Simulation summary

With DFT (PBEsol), we obtain for Sc2Mn4SiGeC2 (Amm2) (+4.5% shear strain between [100] and [001]) a magnetic moment of 0.4 μB per atom.